alpha-GeSe (space group Pnma), Ag at an interstitial site (Ag_i)
functional: DD-RSH-CAM
distance from the Ag atom to its nearest neighbour, Ge (charge +1): 2.49 Å
distance from the Ag atom to its nearest neighbour, Ge (charge -1): 2.50 Å